Simulation summary

hybrid DFT (HSE06) run on ZnMnSc6N2 (R32) finished: magnetic moment per atom = 0.47 Bohr magnetons per atom
DFT-LDA run on YFe4Cu3O12 (Im-3), spins up-up-down-down finished: magnetic moment per atom = 0.00 Bohr magnetons per atom
DFT-LDA run on MnCo2Al (Fm-3m), -1.5% biaxial strain in the (001) plane finished: magnetic moment per atom = 1.00 Bohr magnetons per atom; vs measured: unstrained MnCo2Al (Fm-3m): saturation moment per atom 1.01 μB (bulk)
rVV10+U run on PuO (R-3m) finished: magnetic moment per atom = 0.00 Bohr magnetons per atom
DFT (r2SCAN) run on SnCr4S8 (F-43m), spins parallel finished: magnetic moment per atom = 0.92 Bohr magnetons per atom
TM run on V2Co3Ni (C2) finished: magnetic moment per atom = 0.37 Bohr magnetons per atom
DFT (r2SCAN) run on GdCoGe3 (I4mm), on the lattice of LaCoGe3 finished: magnetic moment per atom = 1.39 Bohr magnetons per atom
AM05 run on Cu3Ti2 (P4/nmm), +3.6% biaxial strain in the (001) plane finished: magnetic moment per atom = 0.05 Bohr magnetons per atom
DFT (PBEsol) run on Ga2NiCo2AuFe2 (P-4m2) finished: magnetic moment per atom = 0.98 Bohr magnetons per atom
DFT (PBEsol) run on RbDySe2 (R-3m) finished: magnetic moment per atom = 1.25 Bohr magnetons per atom
HISS run on PtCo2 (Cmcm), spins parallel finished: magnetic moment per atom = 1.53 Bohr magnetons per atom
MGGAC run on PuNaKCl6 (Cm) finished: magnetic moment per atom = 0.44 Bohr magnetons per atom
DFT (r2SCAN) run on pyrochlore Mo2Y2O7, at 5 GPa finished: magnetic moment per atom = 0.36 Bohr magnetons per atom
DFT (r2SCAN) run on NbCoMnSi2 (I-4m2) (remark: not the ground state) finished: magnetic moment per atom = 0.93 Bohr magnetons per atom
mBEEF run on PuAl3 (Pm-3m), +3% biaxial strain in the (001) plane finished: magnetic moment per atom = 0.00 Bohr magnetons per atom
DFT-LDA run on VSe (P63/mmc) (remark: not the ground state) finished: magnetic moment per atom = 1.19 Bohr magnetons per atom
DFT (PBEsol) run on hcp Ni (P63/mmc) finished: magnetic moment per atom = 0.62 Bohr magnetons per atom; vs measured: Ni (Fm-3m): saturation moment per atom 0.6 μB (bulk value)
DFT (r2SCAN) run on Rb2CoF4 (I4/mmm), -2% uniaxial strain along [110] finished: magnetic moment per atom = 0.43 Bohr magnetons per atom
DFT (PBEsol) run on WCo7 (Fm-3m) finished: magnetic moment per atom = 0.96 Bohr magnetons per atom
M06-SX run on C14H22CuN4 (P-1), at 1 GPa finished: magnetic moment per atom = 0.02 Bohr magnetons per atom
HSE12s run on Mn3As (P6322) (remark: not the ground state) finished: magnetic moment per atom = 3.06 Bohr magnetons per atom
DFT (PBEsol) run on ReCo2Ge (Fm-3m), on the lattice of MnCo2Ge finished: magnetic moment per atom = 0.28 Bohr magnetons per atom
MS1 run on CoNb (Pm-3m) finished: magnetic moment per atom = 0.91 Bohr magnetons per atom
DFT (PBEsol) run on orthorhombic GaNdO3, +2% biaxial strain in the (001) plane finished: magnetic moment per atom = 0.60 Bohr magnetons per atom